the gas-phase dissociative ionization e⁻ + SiF3(StBu) → SiF2(StBu) + F⁺ + 2 e⁻ / CCSD(T)//ωB97X-D3(BJ) (remark: not checked against measurements) / reaction threshold energy from thermochemistry at 0 K 24.26 eV
sapphire (Al2O3), osmium-for-aluminum substitution, lowest formation energy configuration for each q / HSE06 (remark: not checked against measurements) / relaxation volume in charge state +1 with the Fermi level at the valence band maximum 7.2 Å^3 / ΔV_rel (q = +1, EF = EC) 15.4 Å^3
the reaction TiI4* + SiI3* → TiI3* + SiI4* on Si/Ti-terminated Ti5Si3(0001) / RPBE//rev-vdW-DF2 (remark: the program warned about an electronic state; the barrier may be far too high, as the path may not begin at the reactant's lowest pose) / transition-state energy relative to the separately adsorbed reactants 3.10 eV
amorphous In-Ga-Zn oxide (In:Ga:Zn = 1:3:6), random atom, defect-free / r2SCAN ΔSCF (remark: not checked against measurements; a learned potential made the glass) / Ga 2p BE shift vs. the defect-free film's Ga mean (average of 16 sites) 0.00 eV / Ga 2p BE shift vs. the defect-free film's Ga mean (lowest of 16 sites) -0.35 eV / highest of 16 site-resolved gallium 2p binding-energy shifts, with the gallium mean in the defect-free film taken as zero 0.38 eV / 1-standard-deviation spread of the Ga 2p XPS chemical shift over 16 sites 0.22 eV / mean Ga 2p core-level binding-energy shift over the 13 sites bonded to 4 O (relative to the Ga mean in the defect-free film) 0.03 eV / mean Ga 2p core-level binding-energy shift over the 3 sites bonded to 5 O (relative to the Ga mean in the defect-free film) -0.15 eV